Computed values

initially bare MgO(100), after replacing 2.8 O per nm² by 2 F each, reaction O(surface) + F2(g) → 2 F(surface) + 1/2 O2(g), A = 1.41 nm² per surface cell by HSE06//r²SCAN+rVV10 (remark: not checked against measurements; a rebuilt layer, which a real surface needn't reach) => avg. reaction energy, zero to current coverage -5.22 eV
otherwise H-covered Si(110), reaction CH3* + H* → CH4(g) (recombinative desorption) at two top atoms that surface each other across a trough (Ge-CH3 and Ge-H), 1.25 nm² cell by RPBE//r²SCAN+rVV10 (remark: not checked against measurements; a state with two lone dangling bonds may have a lower, spin-polarized form) => E_rxn to fully separated products 0.75 eV, energy change of reaction up to the adsorbed products 0.81 eV, energy required to desorb the gaseous product -0.05 eV
Cl on the Si site at the (011) twin boundary in MnP-type NiSi, Si substitutional site, 0.9 Å off the boundary plane, 1 solute/0.66 nm² by r²SCAN (remark: not checked against measurements) => bulk-to-segregation-site energy difference for the solute, substitutional in bulk NiSi as reference (negative = exothermic segregation) -0.33 eV
HCl-adsorbed hydroxylated hexagonal La2O3(0001) (3.3 HCl nm⁻², rearranged OH termination), reaction HCl(g) → HCl(surface, split or whole), A = 1.20 nm² per surface cell by RPBE//r²SCAN+rVV10 (remark: not checked against measurements; a rebuilt layer, which a real surface needn't reach) => avg. reaction energy, zero to current coverage -1.61 eV, interval-averaged reaction energy (coverage from 1.7/nm² to the current coverage) -1.59 eV
[Cu(C3H5NO2S)(H2O)]− in water, T-shaped, singlet, ligand bound by 1 amine N and 1 thiol S; ligand, in any protonation state: L-cysteinate by B3LYP-D4/C-PCM with 12 explicit outer waters => mean Cu–N_amine distance 2.057 angstrom, mean bond length from Cu to the ligand's thiol S 2.316 Å, mean bond length ⟨Cu–Ow⟩ 2.041 angstrom, number of H-bonds donated to outer-shell waters 3, number of solute–outer water hydrogen bonds with the solute as acceptor 8
a free-standing (001) film of 2 cation layers cut from tetragonal (P42/nmc) HfO2, indexed on a 3.6 × 3.6 × 5.2 Å cell, with 2 H2O taken up on each face per 25 Å² cell by r²SCAN+rVV10 (remark: this method missed its lab check; the film left that phase as it relaxed, and what it became depends on the search; the bare film was held to its symmetry) => [E(slab + n H2O) − E(bare slab) − n E(H2O)]/n -1.458 eV
otherwise H-terminated Si(001)-(2×1) with one C atom as the dimer partner of the first atom, reaction Cl* + H* → HCl(g) (recombinative desorption) at neighbouring atoms of two dimers in one row (Si-Cl and Si-H), lateral cell area of 2.36 nm² by r²SCAN+rVV10 (remark: this method missed its lab check on barriers; a state with two lone dangling bonds may have a lower, spin-polarized form; the saddle may be that of another motion) => activation energy barrier (Ea) 3.22 eV, reverse activation energy from the adsorbed products 0.06 eV, overall reaction barrier, maximum energy rise from any state to a subsequent state, including product desorption 3.32 eV
single Cd atom on freestanding pristine monolayer InSe, TS for passing through the sheet by r²SCAN+rVV10 => distance from the sheet's mid-plane 4.03 angstrom, electrons lost by Cd according to Bader charge analysis 0.64 e, Hirshfeld-partitioned spin magnetization on Cd 0.00 μB, spin moment of the whole cell (N↑ − N↓) 0 μB, shortest cadmium–selenium distance 2.54 angstrom, energy penalty for distorting the sheet 2.81 eV
amorphous Si3N4 with 4.3 NH2 and 4.3 NH per nm², reaction N-H* + Hf(OiPr)4 → N-Hf(OiPr)3* + iPrOH (Hf(OiPr)4 = tetraisopropoxohafnium), 2.33 nm² cell by r²SCAN+rVV10 (remark: its edge-sharing tetrahedra may be unusually reactive; one patch of a glass that a learned potential made; the slab has a lower form) => length of the new Hf-N bond in the product 2.07 angstrom
outward B diffusion at RuAl(100) (Al-terminated), 1.4 B atoms/nm², from the lowest-energy site at a depth of 2.15–4.3 Å to the lowest-energy site within 2.15 Å below the surface by rev-vdW-DF2 + harmonic transition-state theory (remark: not checked against measurements) => base-10 logarithm of the rate constant in s⁻¹ at 200 °C 2.1, base-10 logarithm of the rate constant in s⁻¹ at 300 °C 4.0, base-10 logarithm of the rate constant in s⁻¹ at 400 °C 5.4
isolated Li⁰–F⁰ atom pair, lowest state identified, atoms colliding head-on, vs. initial relative kinetic energy by scalar-relativistic CCSD(T) (remark: not checked against measurements; less sure, as one determinant describes the pair poorly) => distance of closest approach at 1000 eV 0.1642 angstrom, distance of closest approach at 3000 eV 0.0810 angstrom
gas-phase reaction cyclo[CH2CH2CH2CHCH] → cyclo[CH2CHCH2CHCH] + H by optB88-vdW//PBE0-D3(BJ) (remark: not checked against measurements) => reaction enthalpy ΔrH at T = 298 K 392.6 kJ mol⁻¹
the reaction Al(CH3CH(CH2)CH3)2Br* → Al(CH3CH(CH2)CH3)2* + Br* on Al/Sc-terminated Al3Sc(111) by rev-vdW-DF2 (remark: this method puts whole depositions too far uphill) => reaction energy with each species adsorbed separately -0.17 eV
CH3-functionalized Si(111) surface with one group bonded to each top-layer Si, band of the Si-C stretch of CH3 bonded to Si (mixed with the motion of the slab's own bonds; 9 modes per cell), A_cell = 1.2 nm² by PBEsol => average length of the bonds undergoing the stretching vibration 1.907 angstrom
dried a-SiO2 with strained, exposed Si sites and 1.4 free OH/nm², reaction [C6H5N]H* + MoO2Cl2 → [C6H5N]MoO2Cl* + HCl at a full inhibitor layer of aniline (bound by aniline → C6H6N* + H*; 1.4 per nm²), 1.45 nm² surface unit cell, gas-phase pressure of 10 Pa by transition-state theory on HSE06-D3(BJ)//r²SCAN+rVV10 (remark: not checked against measurements; one patch of a glass that a learned potential made; the slab has a lower form; with estimated vibrations) => Arrhenius activation energy Ea with the adsorbed state as initial state, T = 400 °C 1.26 eV, log10 of the rate constant from the adsorbed state in s⁻¹ at 400 °C 3.8, decadic logarithm of the reverse reaction rate constant, k in s⁻¹, at 400 °C 8.8, log10 of the fraction of impinging molecules that react at 400 °C -9.0
dissociation of gas-phase HfH2F⁺ into HfHF⁺ and H by ωB97M-V//ωB97X-D3(BJ) (remark: not checked against measurements) => reaction energy for dissociation at 0 K 2.96 eV
pentamolybdenum trisilicide (No. 140), antisite disorder, chemical long-range order 0.76 on a scale from 0 for random to 1 for ordered by PBEsol => crystallographic density Dx 8.20 g/cm3, (V − V_perfect)/V_perfect at equal number of lattice sites (uncertainty ≥ 0.5 pp) 1.8 %
the gas-phase dissociative electron attachment e⁻ + WOCl4(NHMe2) → WCl4(NHMe2)⁻ + O by PBE0-D3(BJ)//ωB97X-D3(BJ) (remark: not checked against measurements) => 0 K thermochemical threshold energy 3.62 eV
one Zn atom on free-standing pristine monolayer 1H-WS2 by rev-vdW-DF2 on r²SCAN+rVV10 geometries (remark: the same calculation in r2SCAN+rVV10 missed its lab check) => E_sheet + E_free atom − E_sheet+atom at the most stable site 0.14 eV, transition-state energy relative to the isolated atom, for passage through the sheet 6.61 eV
gas-phase reaction Al(CH3CH(CH3)O)(CH3)2 → AlH(CH3)2 + CH3C(CH3)O by r²SCAN-D4//PBE0-D3(BJ) (remark: the same calculation in ωB97M-V missed its lab check on main-group barriers; the saddle lies below the separated products) => ΔH‡(298 K), single step 121.2 kJ mol⁻¹
gaseous SbOCl⁻, doublet, anion of: chlorooxoantimony by ωB97X-D3(BJ) => zero point energy (ZPE) 0.078 eV
gaseous (CF3)2CHOH⁻, doublet, rearranged, anion of: hexafluoroisopropanol by ωB97X-D3(BJ) => C-O distance (min.) 1.333 angstrom, O-H distance (min.) 1.359 angstrom, C-H distance (min.) 1.116 angstrom, shortest C-C distance 1.547 Å, C-F distance (min.) 1.330 angstrom
organosilicate glass (SiCOH) with CH2 as a quarter of its bridges (modelled as Si32C16O48H32), reaction Si-O + HF → Si-F + H-O of one molecule with one Si-O bond, at one 1.63 Å bond picked as typical, with the attacked Si bonded to 4 O, and the leaving O to 2 Si at an angle of 144° to the bond by r²SCAN+rVV10 (remark: this method missed its lab check on reaction energies; the glass is a bond-switching model) => energy change on reaction, starting from the free gas and the gas-free glass (negative when favoured) 0.50 eV
amorphous InGaZnO4 of low density (4.75 g/cm³), O atom (neighbours Ga at 1.86 Å (which has 4 O), Zn at 2.04 Å (4 O), Zn at 2.12 Å (4 O), In at 2.34 Å (6 O)), defect-free, quenched sample 8 by r²SCAN ΔSCF (remark: not checked against measurements; a learned potential made the glass) => EB(O 1s) − ⟨EB(O 1s, defect-free film)⟩ -0.22 eV